DFT results

r²SCAN run on Ni₃Pt₇ intermetallic in No. 12, (310)-oriented surface finished: WF = 5.18 eV
r²SCAN run on Pd13Te2 in P-1, (113) surface finished: WF = 4.99 eV
r2SCAN+rVV10 run on (10-1) niobium triselenide surface in No. 11 finished: WF = 4.75 eV
r²SCAN run on ThFe₂Si₂ (thorium iron silicide) in No. 139, (103)-oriented surface finished: WF = 3.85 eV
r²SCAN run on (111) Ag₂C₃Se₃ surface in No. 2 finished: WF = 5.18 eV
r²SCAN run on ScNi₃ intermetallic in No. 221, (210)-oriented surface finished: WF = 3.89 eV
r²SCAN run on Ti₅VIr₆ intermetallic in No. 71, (123)-oriented surface finished: WF = 4.43 eV
r2SCAN+rVV10 run on CaAg₂Bi₂ intermetallic in No. 129, (001)-oriented surface finished: WF = 4.54 eV